First-principles data

Formula	Symmetry	System	Functional	Computed minimum direct band gap [eV]
cubic TaAlMg2O6	Fm-3m	-	hybrid DFT (HSE06)	3.135
monoclinic Cu2K6IBr3	C2	in the K6Au2IBr3 lattice	rev-vdW-DF2	2.086